Simulation summary

At the LDA level, Co substituting for Fe in LiNbFeSn in F-43m (1 in 8) (remark: doubtful) shows a total spin magnetic moment of the cell of 0.074 Bohr magnetons and a largest local spin magnetic moment μ_spin of 0.021 Bohr magnetons.
According to DD-PBE0, a neutral N interstitial in In4GaAlN6 in P3 (36-atom cell) has a calculated E_LUMO − E_HOMO of 0.564 eV, a total spin magnetic moment of the cell of 1 Bohr magnetons and a largest local spin magnetic moment μ_spin of 0.267 Bohr magnetons.
At the HSE03 level, the (100) surface of TaW6 in I4/mmm (6.3 Å film) shows a calculated Eg of 0.00 eV.
According to r2SCAN, a Cd dopant on an Al site (next to 1 Al) in monoclinic Al4 Ca5 in C2/m (1/16 substitution) has a ΔE_sub of -0.12 eV.
According to HSE06, an Y dopant on a La site in tetragonal Cs3 I6 La1 in P42/m (1/4 substitution) has a calculated largest eigenvalue gap in the neighborhood of the Fermi level of 4.279 eV and a calculated E_LUMO − E_HOMO of 4.279 eV.
At the HSE06 level, a (110)-oriented monoclinic Bi1 F1 O3 S1 surface in P21/m (7.6 Å slab) shows a calculated lowest direct band-gap energy E_dir of 4.605 eV.
According to r2SCAN, monoclinic Ag1 Cu1 Se4 Y2 in Pm has an excess enthalpy over a mechanical mixture of P3m1 YCuSe2 and P3m1 YAgSe2 of 9.331 meV/atom.
At the r2SCAN level, a (110)-oriented tetragonal Al5 Au1 Ru4 surface in P4/mmm (6.4 Å slab) shows a work function φ of 4.83 eV.
At the r2SCAN level, trigonal Al5 In1 Sb6 in P31m shows a shear modulus (VRH average) of 30.12 GPa, an E_Hill of 76.13 GPa, an excess enthalpy over a mechanical mixture of P63mc InSb and P63mc AlSb of 1.369 meV/atom, a νH of 0.264, a Vickers hardness predicted by an empirical model of 4.548 GPa and a polycrystalline longitudinal sound velocity of 4.586 km/s.
At the SevenNet-l3i5 (machine-learned potential) level, orthorhombic Ir1 Pd1 Yb1 in Imma shows a ΘD (elastic) of 228.8 K.
According to r²SCAN+D3(BJ)-ATM, monoclinic Al1 Bi1 Ca2 O6 in P21/c has a heat of formation of -2.56 eV per atom.
According to OFR2, a (001)-oriented γ-MoNi3 surface (13.2 Å slab) has an electronic density of states near the Fermi level (within about 0.2 eV) of 0.797 states/eV per atom.
At the r2SCAN level, Y substituting for La in LaPt2Ag3 in P6/mmm (1 in 6) shows an electronic density of states near the Fermi level (within about 0.4 eV) of 0.334 states/eV per atom.
According to r2SCAN, a neutral Si monovacancy in cubic Co7 Si6 Ti4 in Im-3m (periodic cell with 34 atoms) has an average outward breathing displacement of the defect's nearest neighbours of 0.015 Å and a largest displacement of a host atom of 0.177 Å.
According to WC, BaPtAuAsSb in P4/nmm has an electronic density of states near the Fermi level (within about 0.4 eV) of 0.336 states/eV per atom.
According to r²SCAN+SOC, a (001)-oriented monoclinic As1 Ga2 Sb1 surface in P21 (10.9 Å slab) has a work function φ of 3.94 eV.
At the BEEF-vdW level, the (100) surface of Co3Al2B2 in Cmmm (5.8 Å film) (remark: doubtful: the cells may differ in a second way, such as a distortion that only some of them made, so their differences needn't come from the stated change) shows an electronic density of states near the Fermi level (within about 0.2 eV) of 0.707 states/eV per atom and a spin polarization P close to the Fermi level of -19.38 %.
At the r²SCAN+D3(BJ)-ATM level, a (010)-oriented monoclinic Ba2 Bi1 Cu2 S5 surface in C2/m (4.0 Å slab) shows a work function φ of 4.32 eV.
At the HSE06 level, a Pb dopant on an In site in orthorhombic Al1 In1 Zn1 Zr1 in Pmmm (1/8 substitution) shows an electronic density of states near the Fermi level (within about 0.4 eV) of 0.234 states/eV per atom.
According to PET-MAD-S 1.6 (machine-learned potential), SrPdAuSn2 in P4/nmm has a heat of formation of -0.66 eV per atom.
At the r²SCAN+SOC level, a neutral Y monovacancy (next to 3 Sc and 9 Y) in rhombohedral Sc2 Y3 in R-3m (periodic cell with 35 atoms) shows an electronic density of states near the Fermi level (within about 0.4 eV) of 1.655 states/eV per atom.
At the r²SCAN+SOC level, a neutral Hf vacancy in HfZr3N2 in P-3m1 (36-atom cell) shows an electronic density of states near the Fermi level (within about 0.4 eV) of 0.662 states/eV per atom.
At the SevenNet-l3i5+D3(BJ) (machine-learned potential) level, triclinic Al4 As1 In4 P5 Sb2 in P1 shows a bulk modulus K of 63 GPa.
At the r2SCAN level, BaGa2Ge2 in P-3m1 shows a mean atomic volume of 24.8 Å³ per atom.
According to PBEsol+DMFT, triclinic Mo1 N2 Na4 S2 in P-1 has a maximum long-time d-shell magnetic moment in the paramagnetic phase of 0.090 Bohr magnetons and a maximum short-time (τ = 0) d-shell moment of 1.691 Bohr magnetons.
According to LDA, a (10-11)-oriented trigonal As2 Hg1 surface in P-3m1 (8.4 Å slab) (remark: doubtful: it includes the strain energy of another functional's geometry) has a surface formation energy of 0.63 J/m².
At the vdW-DF-cx level, Ca3La5Se8 in R-3m shows an electronic density of states near the Fermi level (within about 0.4 eV) of 0.476 states/eV per atom.
According to r2SCAN, a C dopant on an O site (site 1 of 3) in trilayer nickelate La4Ni3O8 (1/16 substitution) has an electronic density of states near the Fermi level (within about 0.4 eV) of 0.113 states/eV per atom, a spin polarization P close to the Fermi level of -5.74 %, a total spin magnetic moment of the cell of 5.974 Bohr magnetons and a largest local spin magnetic moment μ_spin of 0.917 Bohr magnetons.
According to SevenNet-0 (machine-learned potential), Au substituting for Ni in L12 Ni3Fe in Pm-3m (1 in 24) has a ΔE_sub of 0.74 eV.
At the PBEsol level, orthorhombic Ag2 Ge1 S2 Se1 in Cmc21 shows a heat of formation of -0.21 eV per atom.
At the r²SCAN+D3(BJ) level, a neutral Mo monovacancy in trigonal As1 Hf1 Mo1 in P31m (periodic cell with 27 atoms) shows an electronic density of states near the Fermi level (within about 0.4 eV) of 0.454 states/eV per atom.
According to PBEsol, a (100)-oriented orthorhombic Ga1 In1 S1 Se1 surface in Pmn21 (3.9 Å slab) has a valence band maximum below the vacuum level of 5.57 eV.